Simulation summary

At the PET-OMAD-S (machine-learned potential) level, TaMo2Si2C5 in P3m1 shows a bulk modulus B of 221 GPa.
According to HSE06, B2AsBi in R3m has a formation energy per atom of 0.46 eV atom⁻¹.
At the HSE06 level, ordered Sc2Sn0.5Si0.5S in I-4m2 shows a volume per atom of 20.4 Å3/atom.
According to BEEF-vdW, ZrNb2Si2C5 in P3m1 (P3m1-type order, 40% pairs of dissimilar atoms) has a calculated band gap of 0.00 eV.